According to optB88-vdW//rev-vdW-DF2, Ru(CH3C(CH2)CC(CH2)CH3)(EtCp) adsorbed on Ru(10-11) (remark: the same calculation in rev-vdW-DF2 missed its lab check; some starts fell apart, so it may be short-lived) has a formation energy relative to Ru(s), CH$_4$(g) and H$_2$(g) of 10.08 eV.